DFT results

DFT (PBEsol) gives Bi4S3OTe2 (C222, no. 21) (remark: doubtful: the cell and its end members may not have kept one structure) an energy of mixing from Bi2O2Te and Bi2S2Te in the I4/mmm structure of 69.32 meV/atom.